DFT results

DFT-r2SCAN run on MnInAl2 [P4/nmm] finished: volume = 17.6 Å³/atom